{"compound": "Ba4AgI3", "space_group": "P2/c", "method": "r2SCAN+rVV10", "density [g/cm³]": 5.10, "cohesion energy [eV atom⁻¹]": 3.26}
{"compound": "ZnCN2", "space_group": "I-42d", "method": "r²SCAN", "density [g/cm³]": 3.35, "ΔE vs. competing phases [meV/atom]": -131, "cohesion energy [eV atom⁻¹]": 4.81}
{"compound": "AsGa₄Li₃Te₆", "space_group": "R3", "method": "r²SCAN", "density [g/cm³]": 4.76, "ΔE vs. competing phases [meV/atom]": 26, "cohesion energy [eV atom⁻¹]": 3.00}
{"compound": "Be₄MgS₃Se₂", "space_group": "P3m1", "method": "r2SCAN+rVV10", "density [g/cm³]": 3.17, "ΔE vs. competing phases [meV/atom]": 103, "cohesion energy [eV atom⁻¹]": 4.32}
{"compound": "ScOF (scandium oxyfluoride)", "space_group": "R3̄m", "method": "r2SCAN+rVV10", "density [g/cm³]": 4.13, "ΔE vs. competing phases [meV/atom]": 67, "cohesion energy [eV atom⁻¹]": 6.71}
{"compound": "Ba₇Br₄₈Ca₁₆Hg", "space_group": "P31m", "system": "spin-paired calculation", "method": "r2SCAN0", "density [g/cm³]": 3.55}
{"compound": "rock-salt indium monotelluride", "method": "r²SCAN", "density [g/cm³]": 6.66, "cohesion energy [eV atom⁻¹]": 2.72, "N(E_F) [per eV per atom]": 0.461, "measured": "InTe (I4/mcm): density = 6.29 g/cm³ (298 K)"}
{"compound": "Ga₄Sc₂Y", "space_group": "I4/mmm", "method": "r²SCAN", "density [g/cm³]": 5.45, "ΔE vs. competing phases [meV/atom]": 54, "cohesion energy [eV atom⁻¹]": 4.03, "N(E_F) [per eV per atom]": 0.65}